Simulation summary

otherwise clean Si0.5Ge0.5(001)-(2×1) strained to the Si lattice constant (−2.0%), reaction SiH2* → SiH* + H* (decomposition of an adsorbed fragment; the group's H moves to a surface Ge atom that is bonded to its site) bridging neighbouring atoms of two dimers in one row (Si and Si), 2.36 nm² simulation cell
functional: transition-state theory on RPBE//r2SCAN+rVV10
remark: r2SCAN+rVV10 missed its lab check on barriers; one random arrangement of the alloy; the reference surface relaxed to a lower form
log10[k(400 °C)/s⁻¹]: 4.8
log10[k(600 °C)/s⁻¹]: 6.7
log10[k(800 °C)/s⁻¹]: 7.9
log10[k(1000 °C)/s⁻¹]: 8.7

otherwise H-covered Si(110), reaction SiH3CH3(g) → SiH3* + CH3* (dissociative adsorption) at two bonded surface atoms (bare Si and bare Si), 1.25 nm² cell
functional: transition-state theory on rev-vdW-DF2//r2SCAN+rVV10
remark: r2SCAN+rVV10 missed its lab check on barriers
log10 of the rate constant in s⁻¹ from the adsorbed state at 800 °C: 6.2
log10 of the rate constant in s⁻¹ from the adsorbed state at 1000 °C: 7.1

amorphous HfO2 with a surface OH concentration of 6.7 × 10¹⁴ cm⁻², etch step HF(g) → F (on 1 Hf) + H (on 1 O) (HF splitting its H-F bond, starting over Hf and O), in-plane supercell area: 1.19 nm2
functional: transition-state theory on RPBE//r2SCAN+rVV10
remark: not checked against measurements; one patch of a glass that a learned potential made
log10 of the rate constant (s⁻¹) from the adsorbed state at 25 °C: 4.9
log10 of the rate constant (s⁻¹) from the adsorbed state at 250 °C: 8.0
log10 of the rate constant (s⁻¹) from the adsorbed state at 600 °C: 9.7

OH-functionalized amorphous SiO2 at 4.1 OH/nm², etch step (*O)3SiF + HF(g) + iPrOH(g) → (*O)2SiF2 + *OH + CH3(CH(CH3)(OH))(g) (HF breaking the Si-O back bond, with iPrOH as the proton's relay), Si site with initial bond lengths Si-F 1.58 Å and Si-O 1.60, 1.61, 1.63 Å, breaking the 1.61 Å bond, 1.45 nm² cell
functional: transition-state theory on r2SCAN+rVV10
remark: this method missed its lab check on barriers; one patch of a glass that a learned potential made; one site of one small amorphous model; the reference surface relaxed to a lower form; the surface is metastable, as it has a lower form
log10 of the rate constant in s⁻¹ for reaction from the adsorbed state at 25 °C: -2.0
log10 of the rate constant in s⁻¹ for reaction from the adsorbed state at 250 °C: 4.0
log10 of the rate constant in s⁻¹ for reaction from the adsorbed state at 600 °C: 7.2

clean Si(001)-2x1, As top layer, reaction Bi (adatom) + As (top layer) → Bi (top layer) + As (adatom) (an adatom's exchange into the top layer), 2.36 nm² simulation cell
functional: transition-state theory on r2SCAN+rVV10
remark: not checked against measurements
log10[k(400 °C)/s⁻¹]: 0.2
log10[k(600 °C)/s⁻¹]: 3.2
log10[k(800 °C)/s⁻¹]: 5.0
log10[k(1000 °C)/s⁻¹]: 6.3

clean silicon (001) 2×1 surface under an equibiaxial in-plane strain of −3.0%, reaction Sb (adatom) + Si (top layer) → Sb (top layer) + Si (adatom) (an adatom's exchange into the top layer), 2.22 nm² simulation cell
functional: transition-state theory on RPBE//r2SCAN+rVV10
remark: not checked against measurements
log10[k(400 °C)/s⁻¹]: 5.2
log10[k(600 °C)/s⁻¹]: 7.0
log10[k(800 °C)/s⁻¹]: 8.1
log10[k(1000 °C)/s⁻¹]: 8.9

hydroxylated α-Al2O3(0001), with 15.3 bridging OH per nm², reaction O-H* + ZrCp(NMe2)3 → O-Zr(C5H5)(NMe2)2* + HNMe2 (first ligand exchange), 1.37 nm² cell
functional: transition-state theory on rev-vdW-DF2//r2SCAN+rVV10
remark: r2SCAN+rVV10 missed its lab check on barriers
log10 of the rate constant in s⁻¹ from the adsorbed state at 100 °C: -0.4
log10 of the rate constant in s⁻¹ from the adsorbed state at 200 °C: 2.4
log10 of the rate constant in s⁻¹ from the adsorbed state at 300 °C: 4.3
log10 of the rate constant in s⁻¹ from the adsorbed state at 400 °C: 5.6

β-Si3N4(0001) substrate with reactive-site densities of 6.0 NH2/nm² and 6.0 NH/nm², reaction N-GaMe2* + NH3 → N-GaMe(NH2)* + CH4 (co-reactant's ligand exchange; following N-H* + GaMe3 → N-GaMe2* + CH4; the grafted Ga is bonded to one N and one NH2 of the surface), 1.50 nm² simulation cell
functional: transition-state theory on r2SCAN+rVV10
remark: this method missed its lab check on barriers
log10 of the rate constant in s⁻¹ from the adsorbed state at 300 °C: 1.0
log10 of the rate constant in s⁻¹ from the adsorbed state at 400 °C: 2.9

hydroxylated (001) surface of monoclinic ZrO2, bearing 7.5 bridging OH groups per square nanometre, reaction O-H* + O-Hf(C5H5)(NMe2)2* → (O)2Hf(C5H5)(NMe2)* + HNMe2 (later ligand exchange; following O-H* + HfCp(NMe2)3 → O-Hf(C5H5)(NMe2)2* + HNMe2; the grafted Hf is bonded to two O and one OH of the surface), 1.07 nm² simulation cell
functional: transition-state theory on r2SCAN+rVV10
remark: this method missed its lab check on barriers; the products lie above the transition state
log10[k(100 °C)/s⁻¹]: 8.5
log10[k(200 °C)/s⁻¹]: 9.4
log10[k(300 °C)/s⁻¹]: 10.0
log10[k(400 °C)/s⁻¹]: 10.4

4H-SiC(0001), with one H on each top Si atom, reaction Si-H* + HfCl4 → Si-HfCl3* + HCl (ligand exchange on a hydrogen-ended surface), 0.98 nm² simulation cell
functional: transition-state theory on HSE06-D3(BJ)//r2SCAN+rVV10
remark: not checked against measurements; on the hexagonally stacked one of this polytype's two terraces
log10 of the rate constant in s⁻¹ from the adsorbed state at 300 °C: -10.1
log10 of the rate constant in s⁻¹ from the adsorbed state at 400 °C: -6.8

clean Si(001)-(2×1), reaction SiH2Cl2(g) → SiHCl2* + H* (dissociative adsorption; SiHCl2 goes to the As atom and H to the Si atom) at the two atoms of one dimer (bare Si and bare As), 2.36 nm² simulation cell
functional: transition-state theory on rev-vdW-DF2//r2SCAN+rVV10
remark: r2SCAN+rVV10 missed its lab check on barriers
log10 of the rate constant in s⁻¹ from the adsorbed state at 800 °C: 8.5
log10 of the rate constant in s⁻¹ from the adsorbed state at 1000 °C: 9.0

GaF3(01-12) surface at its five-coordinated site, ligand transfer F* + BCl3 → Cl* + BFCl2, which hands Cl to a top Ga atom (originally bonded to 5 F), in-plane supercell area: 2.01 nm2
functional: transition-state theory on ωB97M-V//r2SCAN+rVV10
remark: r2SCAN+rVV10 missed its lab check on barriers; a lower path may exist; the products lie above the transition state; the saddle may be that of another motion
log10 of the rate constant (s⁻¹) from the adsorbed state at 150 °C: 11.3
log10 of the rate constant (s⁻¹) from the adsorbed state at 250 °C: 11.7
log10 of the rate constant (s⁻¹) from the adsorbed state at 350 °C: 11.9

otherwise clean GaN(11-20) surface, reaction CH3* → CH2* + H* (decomposition of an adsorbed fragment; the group's H moves to a surface N atom that is three or more bonds from its site, and its C atom bonds to a surface Ga atom that is two bonds from its site) at two bonded surface atoms (Ga-CH3 and N-H), 1.14 nm² simulation cell
functional: transition-state theory on r2SCAN+rVV10
remark: this method missed its lab check on barriers; a structure isn't fully relaxed
log10[k(700 °C)/s⁻¹]: 1.5
log10[k(900 °C)/s⁻¹]: 3.5
log10[k(1100 °C)/s⁻¹]: 4.8

(2×1)-reconstructed Ge(100) carrying one Cl on every dimer atom, etch step (*Ge)GeCl3 → *GeCl + GeCl2(g) (GeCl2 leaving; once the site has reacted with 2 Cl2), in-plane supercell area: 1.28 nm2
functional: transition-state theory on rev-vdW-DF2//r2SCAN+rVV10
remark: r2SCAN+rVV10 missed its lab check on barriers; includes the strain of a crowded layer
lg(k/s⁻¹) for passage over the barrier at 25 °C: 8.0
lg(k/s⁻¹) for passage over the barrier at 250 °C: 10.1
lg(k/s⁻¹) for passage over the barrier at 600 °C: 11.2

hydrogen-terminated Si(001)-2×1 surface with one gallium atom just beneath the reaction site, reaction H* + H* → H2(g) (recombinative desorption) at neighbouring atoms of two dimers in one row (Si-H and Si-H), 2.36 nm² simulation cell
functional: transition-state theory on r2SCAN+rVV10
remark: this method missed its lab check on barriers
log10[k(400 °C)/s⁻¹]: -1.2
log10[k(600 °C)/s⁻¹]: 2.1
log10[k(800 °C)/s⁻¹]: 4.2
log10[k(1000 °C)/s⁻¹]: 5.7

clean silicon (001) 2×1 surface under an equibiaxial in-plane strain of −3.0%, reaction Pb (adatom) + Si (top layer) → Pb (top layer) + Si (adatom) (an adatom's exchange into the top layer), 2.22 nm² simulation cell
functional: transition-state theory on HSE06-D3(BJ)//r2SCAN+rVV10
remark: not checked against measurements; a structure isn't fully relaxed
log10[k(400 °C)/s⁻¹]: 1.3
log10[k(600 °C)/s⁻¹]: 3.9
log10[k(800 °C)/s⁻¹]: 5.6
log10[k(1000 °C)/s⁻¹]: 6.8

hydroxylated MgO(111), with 13.1 bridging OH per nm², reaction O-H* + MgCp2 → O-Mg(C5H5)* + CpH (first ligand exchange), 0.91 nm² cell
functional: transition-state theory on ωB97M-V//r2SCAN+rVV10
remark: r2SCAN+rVV10 missed its lab check on barriers; a higher saddle may lie on the way; crowded by its periodic images
log10 of the rate constant in s⁻¹ from the adsorbed state at 100 °C: 0.0
log10 of the rate constant in s⁻¹ from the adsorbed state at 200 °C: 2.8
log10 of the rate constant in s⁻¹ from the adsorbed state at 300 °C: 4.5
log10 of the rate constant in s⁻¹ from the adsorbed state at 400 °C: 5.8

(110) surface of molybdenum carrying 0.9 I per nm² on the terrace, etch step *Mo + *I → MoI(g) (the Mo is an adatom, and takes I from the terrace), in-plane supercell area: 1.12 nm2
functional: transition-state theory on RPBE//r2SCAN+rVV10
remark: not checked against measurements; the products lie above the transition state
lg(k/s⁻¹) for passage over the barrier at 25 °C: 8.3
lg(k/s⁻¹) for passage over the barrier at 250 °C: 10.1
lg(k/s⁻¹) for passage over the barrier at 600 °C: 11.0

(111) surface of rhodium carrying 1.0 F per nm² on the terrace, etch step *RhF2 + *F → RhF3(g) (the Rh is an adatom, and takes F from the terrace), in-plane supercell area: 0.99 nm2
functional: transition-state theory on rev-vdW-DF2//r2SCAN+rVV10
remark: not checked against measurements; a higher saddle may lie on the way; its electronic state is in doubt; r2SCAN+rVV10's magnetism here may be an artefact; the products lie above the transition state
lg(k/s⁻¹) for passage over the barrier at 25 °C: 5.8
lg(k/s⁻¹) for passage over the barrier at 250 °C: 8.9
lg(k/s⁻¹) for passage over the barrier at 600 °C: 10.6

clean Ge(001)-(2×1), reaction PH3(g) → PH2* + H* (dissociative adsorption; PH2 goes to the Ge atom and H to the P atom) at the two atoms of one dimer (bare Ge and bare P), 2.56 nm² simulation cell
functional: transition-state theory on RPBE//r2SCAN+rVV10
remark: r2SCAN+rVV10 missed its lab check on barriers; the adsorbed state is at another site
log10 of the rate constant in s⁻¹ from the adsorbed state at 300 °C: 4.6
log10 of the rate constant in s⁻¹ from the adsorbed state at 400 °C: 5.8
log10 of the rate constant in s⁻¹ from the adsorbed state at 500 °C: 6.6

H-terminated Si(001)-(2×1) apart from the reaction site, with one subsurface Sn atom directly below the reaction site, reaction Cl* + H* → HCl(g) (recombinative desorption) at neighbouring atoms of two dimers in one row (Si-Cl and Si-H), 2.36 nm² simulation cell
functional: transition-state theory on r2SCAN+rVV10
remark: this method missed its lab check on barriers; a lower path may exist; the products lie above the transition state
log10[k(400 °C)/s⁻¹]: -8.0
log10[k(600 °C)/s⁻¹]: -2.9
log10[k(800 °C)/s⁻¹]: 0.3
log10[k(1000 °C)/s⁻¹]: 2.4

(100) HfF4, ligand transfer F* + Hacac → acac* + HF, which hands acac to a top Hf atom (originally bonded to 6 F), in-plane supercell area: 1.52 nm2
functional: transition-state theory on rev-vdW-DF2//r2SCAN+rVV10
remark: r2SCAN+rVV10 missed its lab check on barriers; the products lie above the transition state
log10 of the rate constant (s⁻¹) from the adsorbed state at 150 °C: 6.9
log10 of the rate constant (s⁻¹) from the adsorbed state at 250 °C: 8.1
log10 of the rate constant (s⁻¹) from the adsorbed state at 350 °C: 8.9

Ru(0001) with 8.9 O per nm² on its terrace, etch step *RuO + *O → RuO2(g) (the Ru is an adatom, and takes O from the terrace), 1.01 nm² cell
functional: transition-state theory on r2SCAN+rVV10
remark: not checked against measurements; the products lie above the transition state
lg(k/s⁻¹) for passage over the barrier at 25 °C: 4.7
lg(k/s⁻¹) for passage over the barrier at 250 °C: 8.5
lg(k/s⁻¹) for passage over the barrier at 600 °C: 10.5

bare Cu(111) facet, reaction BCl3 → BCl2* + Cl* (dissociative adsorption), 0.88 nm² simulation cell
functional: transition-state theory on r2SCAN+rVV10
remark: this method missed its lab check on barriers
log10 of the rate constant in s⁻¹ from the adsorbed state at 100 °C: 11.0
log10 of the rate constant in s⁻¹ from the adsorbed state at 200 °C: 11.4
log10 of the rate constant in s⁻¹ from the adsorbed state at 300 °C: 11.7
log10 of the rate constant in s⁻¹ from the adsorbed state at 400 °C: 11.9

amorphous InGaZnO4 surface bearing 6.9 OH groups per nm², reaction O-H* + Si(OEt)4 → O-Si(OEt)3* + EtOH (first ligand exchange), 1.16 nm² simulation cell
functional: transition-state theory on rev-vdW-DF2//r2SCAN+rVV10
remark: r2SCAN+rVV10 missed its lab check on barriers; a more strongly bound state lies off this path; one patch of a glass that a learned potential made
log10 of the rate constant in s⁻¹ from the adsorbed state at 100 °C: 3.8
log10 of the rate constant in s⁻¹ from the adsorbed state at 200 °C: 5.5
log10 of the rate constant in s⁻¹ from the adsorbed state at 300 °C: 6.6
log10 of the rate constant in s⁻¹ from the adsorbed state at 400 °C: 7.4